Ca3MnO4 in Pmmm | r2SCAN with spin–orbit coupling | magnetic anisotropy energy density 0.043 MJ/m³ | anisotropy energy E_ani 0.028 meV per magnetic atom
HfTi2 in P6/mmm | r²SCAN | imaginary part of the interband dielectric function at 0.5 eV 21 | imaginary part of the interband dielectric function at 0.75 eV 56 | imaginary part of the interband dielectric function at 1 eV 53 | imaginary part of the interband dielectric function at 1.25 eV 34 | imaginary part of the interband dielectric function at 1.5 eV 26 | imaginary part of the interband dielectric function at 2 eV 28
CoRh5S8 in F-43m | r²SCAN | atomic volume 17.0 Å^3/atom
C21H12Cl2N2O3 in P-1, triclinic | r2SCAN+rVV10 | atomic volume 10.4 Å^3/atom
PtP4F12 in I-43m | r2SCAN+rVV10 shifted to the HSE06 gap | refractive index in the long-wavelength limit 1.61 | electronic contribution to the dielectric constant 2.60 | index of refraction at 589 nm 1.64 | Abbe coefficient 37 | direct absorption edge (α = 1 μm⁻¹) 6.40 eV | computed excess of the optical onset over the energy gap 0.00 eV
SrCoAl2 in Cmcm | r²SCAN | computed band-gap energy 0.00 eV
Co8FeY3 in R-3m, rhombohedral | r²SCAN | average Bader charge of Y 1.54 e | average Bader charge of Fe -0.44 e | average Bader charge of Co -0.52 e
Sc2Se3 (scandium(III) selenide) in P-31c, trigonal | r²SCAN | nearest-neighbour Sc–Se distance 2.67 angstrom
Ni11Ge2Te4 in P4mm, tetragonal | r2SCAN+rVV10 | μ_0M_s 0.018 T | spin polarization at the Fermi level -2 %
C10H12Cl4CoN2 in P-1 | r2SCAN+rVV10 | conduction-band density-of-states effective mass 7.1 m_0 | CB effective density of states at 300 K 4.7e+20 cm⁻³ | energy difference from the first conduction band to the next with the same spin 0.03 eV | energy of the opposite-spin conduction band minimum above the CBM 0.01 eV | valence-band density-of-states effective mass 17 m_0 | valence-band effective DOS at 300 K 1.7e+21 cm⁻³
TlGaUBr6 in P-31c | r2SCAN+U | average Bader charge of Tl 0.75 e | average Bader charge of Ga 0.70 e | average Bader charge of U 2.25 e | average Bader charge of Br -0.62 e
Tl2CsF7 in Cmmm, orthorhombic | r²SCAN | F 2p electron count per atom (filled states) 5.6 | occupied F 2p band centre relative to the VBM -1.27 eV
AlIr3Ti2 in Cmmm, orthorhombic | r²SCAN | formation energy -0.94 eV/atom
GaFeGe in Fddd, orthorhombic | r²SCAN | C11 150 GPa | C12 64.4 GPa | C13 39.3 GPa | C22 161 GPa | C23 36.0 GPa | C33 166 GPa
Fe3O2F4 in C2/m, monoclinic | r2SCAN+U shifted to the HSE06 gap | computed excess of the optical onset over the energy gap 0.02 eV | direct absorption edge (α = 10 μm⁻¹) 1.39 eV | direct absorption coefficient at 589 nm 0.19 per μm | ideal solar cell efficiency for a 0.5 μm thick absorber with direct absorption only 11.6 %
C12H10HgSe2 in P21/c | r2SCAN+rVV10 shifted to the HSE06 gap | direct absorption edge (α = 1 μm⁻¹) 3.22 eV | computed excess of the optical onset over the energy gap 0.25 eV | direct absorption edge (α = 10 μm⁻¹) 3.27 eV | direct absorption coefficient at 589 nm 0.00 per μm | ideal solar cell efficiency for a 0.5 μm thick absorber with direct absorption only 2.5 %
AgKTeBr6 in P312, trigonal | r2SCAN+rVV10 | conduction-band density-of-states effective mass 2.8 m_0 | CB effective density of states at 300 K 1.2e+20 cm⁻³ | energy offset of the second conduction band from the first 0.08 eV | effective hole mass 4.6 m_0 | valence-band density-of-states effective mass 7.6 m_0 | valence-band effective DOS at 300 K 5.3e+20 cm⁻³
Co3MnP4O16 in Pm, monoclinic | HSE06 | computed band-gap energy 2.21 eV
NpTl2KBr8 in C2/m, monoclinic | r2SCAN+rVV10 | abs(m_spin) on Np (SOC) 2.84 μB | total spin magnetic moment with spin-orbit coupling 3.85 μB per formula unit
Au3IrNb12 in Pmmm, orthorhombic | r²SCAN | formation energy -0.22 eV/atom
Mn2CoSi in Pmmm | r²SCAN | formation energy -0.27 eV/atom
Cr2MgPbO8 in P-3m1, trigonal | HSE06 | computed band-gap energy 3.63 eV
Sr2CeCrO6 in P21/c | HSE06 | computed band-gap energy 2.53 eV
C24H16Cd2N18 in P-1, triclinic | r2SCAN+rVV10 | ΔE_hull 294 meV per atom | cohesive energy 5.05 eV/atom | ρ_calc 2.06 g cm⁻³